| Compound | System | Theory | Remark | Result |
|---|---|---|---|---|
| α-cristobalite SiO2(101) with 4.9 single silanols per nm² | reaction O-Ta(OEt)4* + H2O → O-Ta(OH)(OEt)3* + EtOH (co-reactant's ligand exchange; following O-H* + Ta(OEt)5 → O-Ta(OEt)4* + EtOH; the grafted Ta is bonded to one O and one OH of the surface), 1.63 nm² cell | transition-state theory on HSE06-D3(BJ)//r2SCAN+rVV10 with a ωB97M-V cluster correction | r2SCAN+rVV10 missed its lab check on barriers; the products lie above the transition state | log10(r/s⁻¹) per free site from the gas at 1 Torr and 400 °C 4.7; log10 of the rate constant (s⁻¹) for reaction from the adsorbed state at 100 °C 8.6; log10 of the rate constant (s⁻¹) for reaction from the adsorbed state at 200 °C 9.4; log10 of the rate constant (s⁻¹) for reaction from the adsorbed state at 300 °C 9.9; log10 of the rate constant (s⁻¹) for reaction from the adsorbed state at 400 °C 10.3 |
| H-terminated Si(110) (one H per surface Si atom) | etch step (*Si)(*SiH)2Si• + SF4(g) → (*Si)(*SiH)2SiF + SF3(g) (the dangling bond taking F from SF4), 1.25 nm² cell | transition-state theory on HSE06-D3(BJ)//r2SCAN+rVV10 with a ωB97M-V cluster correction | r2SCAN+rVV10 missed its lab check on barriers; semilocal DFT tends to lower or remove radicals' barriers | log10(r/s⁻¹) for barrier crossing per vacant site from the gas at 1 Torr and 25 °C -2.8; log10(r/s⁻¹) for barrier crossing per vacant site from the gas at 1 Torr and 250 °C -0.8; log10(r/s⁻¹) for barrier crossing per vacant site from the gas at 1 Torr and 600 °C 0.5; log10 of the rate constant in s⁻¹ for reaction from the adsorbed state at 25 °C 6.1; log10 of the rate constant in s⁻¹ for reaction from the adsorbed state at 250 °C 9.1 |
| H-terminated Ge(111) (one H per surface Ge atom) | etch step (*Ge)2GeF2 + HCl(g) → (*Ge)GeClF2 + *GeH (HCl breaking the Ge-Ge back bond; once the site has reacted with 1 HF), 1.25 nm² cell | transition-state theory on HSE06-D3(BJ)//r2SCAN+rVV10 with a ωB97M-V cluster correction | r2SCAN+rVV10 missed its lab check on barriers | log10(r/s⁻¹) for barrier crossing per vacant site from the gas at 1 Torr and 25 °C -26.0; log10(r/s⁻¹) for barrier crossing per vacant site from the gas at 1 Torr and 250 °C -13.6; log10(r/s⁻¹) for barrier crossing per vacant site from the gas at 1 Torr and 600 °C -6.9; log10 of the rate constant in s⁻¹ for reaction from the adsorbed state at 25 °C -20.8; log10 of the rate constant in s⁻¹ for reaction from the adsorbed state at 250 °C -6.7; log10 of the rate constant in s⁻¹ for reaction from the adsorbed state at 600 °C 0.9 |